Simulation summary

Hf4RuN4 in I4/m by BLYP (remark: doubtful: it includes the strain energy of another functional's geometry) => formation enthalpy -1.42 eV per atom
Rh₃CoAs₄S₄ in R3 by r²SCAN => formation enthalpy -0.67 eV per atom